DFT results

| crystal | symmetry | case | theory | remark | result |
|---|---|---|---|---|---|
| monoclinic Sr2CdIn3 | Cm | - | PET-OMat-S (machine-learned potential) | without LO-TO splitting | maximum zone-center phonon frequency (no LO-TO splitting) 135 cm^-1 |
| SnGe3SeTe3 | Pm | -1.5% biaxial strain in the (001) plane, other dimensions held | hybrid DFT (HSE06) | - | computed minimum vertical band gap 0.765 eV |
| rhombohedral V2MoP3 | R32 | - | DFT (PBEsol) | - | E_f -0.9 eV/atom |
| tetragonal TaTiMo3 | I4mm | - | MS1 | - | computed band gap 0.0 eV |
| trigonal NiSe2 | P-3m1 | - | optB88-vdW | - | average DOS within approximately ±0.4 eV of the Fermi level 0.526 states/eV per atom |
| trigonal Mg2HgZn3Te6 | P3m1 | - | DFT (PBEsol) | - | orientationally averaged effective hole mass (harmonic average) 0.207 mₑ; Hill-averaged shear modulus GH 16.33 GPa; polycrystalline Young's modulus (Hill) 43.48 GPa; c11 66.00 GPa; c12 32.78 GPa |
| tetragonal Cu2MnSiSe4 | I-42m | biaxially strained by +0.8% in the (001) plane | DFT (PBEsol) | - | min. optical phonon freq. at Γ (imag. as negative) 50.15 cm^-1 |
| trigonal HfSn4Se9Te | P3m1 | - | BEEF-vdW | - | average DOS within approximately ±0.4 eV of the Fermi level 0.117 states/eV per atom |